Calculated properties

When ordered AlP0.6Sb0.4 (R3m) is calculated with optB88-vdW, the mean electron effective mass is 0.17 m_e. When Mg4SrS3O2 (Cm) is calculated with DFT-r2SCAN, the calculated band gap is 2.9 eV. We ran PET-OMat-S (machine-learned potential) on cubic TiS2 (Fd-3m) (+2.25% shear strain between [110] and [001]) and found that its energy relative to the unstrained cell is 1.016 meV/atom and its shear stress is 0.738 GPa. When AlK2F6 (P-3m1) is calculated with DFT-HSE06, the calculated band gap is 0.0 eV. When HfNbC2 (R-3m) (+3% biaxial strain in the (11-20) plane, other dimensions held) is calculated with DFT-r2SCAN, the mean Fermi velocity is 6.255 10⁵ m/s, the Drude plasma energy (mean over directions) is 5.663 eV, the resistivity times mean free path, ρλ (mean over directions) is 10.55 10⁻¹⁶ Ω m², the energy relative to the unstrained cell is 42.60 meV/atom and the mean in-plane stress, positive in tension is 18.05 GPa. We ran MACE-MPA-0+D3(BJ) (machine-learned potential) on ordered Ga0.25Sc0.75N (R-3m) and found that its volume is 11 Å³/atom. When WAlO4 (Cmmm) (+2.4% biaxial strain in the (010) plane) is calculated with DFT-HSE06, the density of states within about 0.2 eV of the Fermi level is 0.062 states/eV per atom, the energy relative to the unstrained cell is 21.13 meV/atom and the mean in-plane stress, positive in tension is 13.53 GPa. We ran SevenNet-0 (machine-learned potential) on InGaBaS4 (P4/nbm) and found that its elastic constant C44 is 10.59 GPa, its Poisson's ratio (Hill average) is 0.289, its longitudinal speed of sound in a polycrystal is 3.392 km/s, its transverse speed of sound in a polycrystal is 1.848 km/s and its elastic Debye temperature is 203.3 K. When GaB2N2P (I-4m2) (under biaxial strain of +1.2% in the (001) plane) is calculated with PBEsol+D3, the volume is 10 Å³/atom. When YCdRbBr5Cl (P1) (uniaxial strain ε = -1% along [001]) is calculated with DFT-HSE06, the calculated smallest direct gap is 4.647 eV. When MgPb2S3 (P-3m1) is calculated with TASK, the hole mass (harmonic mean over directions) is 0.268 m_e. We ran DFT-r2SCAN on Cu4HfY (P4/mmm) and found that its density of states within about 0.2 eV of the Fermi level is 0.388 states/eV per atom, its Drude plasma energy (mean over directions) is 3.703 eV, its Drude plasma energy (in the basal plane) is 4.266 eV, its Drude plasma energy (along c) is 2.177 eV, its resistivity times mean free path, ρλ (mean over directions) is 19.81 10⁻¹⁶ Ω m² and its resistivity times mean free path, ρλ (in the basal plane) is 14.76 10⁻¹⁶ Ω m².